DFT results

CaO2 [C2/c] by r²SCAN → static dielectric constant 8.3
Cu2ZnSiTe3S [Cm] by HSE06+SOC → σ/τ (undoped, best-conducting axis, 600 K) 0.00023 ×10¹⁸ per Ω m s, σ/τ (undoped, best-conducting axis, 900 K) 0.013 ×10¹⁸ per Ω m s, undoped electrical conductivity over relaxation time along the second principal axis at 600 K 0.00011 ×10¹⁸ per Ω m s, undoped electrical conductivity over relaxation time along the second principal axis at 900 K 0.0062 ×10¹⁸ per Ω m s, intrinsic conductivity per relaxation time σ/τ at 600 K along the least conductive axis 8e-05 ×10¹⁸ per Ω m s, intrinsic conductivity per relaxation time σ/τ at 900 K along the least conductive axis 0.0047 ×10¹⁸ per Ω m s
Ag2Ga2SeS3 [C2], electrons by HSE06+SOC → max. power factor/τ (T = 300 K) 1.7 ×10¹⁰ W/(m K² s), max. power factor/τ (T = 600 K) 4.6 ×10¹⁰ W/(m K² s), max. power factor/τ (T = 900 K) 8.2 ×10¹⁰ W/(m K² s)
BaY2NiO5 [Immm] by r2SCAN+U → Ba a-axis RMS displacement at 298 K 0.109 Å, r.m.s. amplitude of vibration of barium parallel to the b axis at 298 K 0.080 Å, root-mean-square displacement of barium along the c axis at 298 K 0.085 Å, Y a-axis RMS displacement at 298 K 0.066 Å, r.m.s. amplitude of vibration of yttrium parallel to the b axis at 298 K 0.062 Å, root-mean-square displacement of yttrium along the c axis at 298 K 0.058 Å
BaMg2Sb2 [P-3m1], Ba 3d5/2 by HSE06 → core-level-to-VBM binding energy difference 775.84 eV
Mn2Fe3Al3 [Immm] by r²SCAN → Al a-axis RMS displacement at 298 K 0.074 Å, r.m.s. amplitude of vibration of aluminum parallel to the b axis at 298 K 0.079 Å, root-mean-square displacement of aluminum along the c axis at 298 K 0.073 Å
CsBe2(BO3)F2 [R32], temperature: 300 K by r²SCAN → median speed of the phonons responsible for heat conduction along the hardest heat-flow direction 1.4 km s⁻¹, median relaxation time τ of the heat carriers in the most thermally resistive direction 6.9 ps
ordered CdGeAs0.5P1.5 [C2] by r²SCAN (remark: signs depend on the cell's orientation) → electronic EO coefficient r61^el 3.81 pm/V, electronic EO coefficient r43^el -3.85 pm/V, electronic EO coefficient r12^el 3.79 pm/V, electronic EO coefficient r32^el -3.79 pm/V, electronic EO coefficient r41^el -2.98 pm/V, electronic EO coefficient r52^el -2.88 pm/V
LaBS3 [Pna21], temperature: 600 K by r²SCAN → size of cubic forces relative to harmonic forces in per cent for classical thermal motion 23, four-phonon scattering as a percentage of all scattering of heat-carrying phonons 13, off-diagonal contribution to lattice thermal conductivity in percent 27
chalcopyrite-type ZnSiP2, Zn 2p3/2 by HSE06 → core-level-to-VBM binding energy difference 1018.19 eV
Ti7SiN8 [Fm-3m], at 300 K by r²SCAN → size of cubic forces relative to harmonic forces in per cent for classical thermal motion 14, four-phonon scattering as a percentage of all scattering of heat-carrying phonons 3
Au4SnP10 [R3m] by HSE06+SOC → undoped Seebeck coefficient at room temperature 1 uV/K, undoped Seebeck coefficient at 600 K -4 uV/K, undoped Seebeck coefficient at 900 K -13 uV/K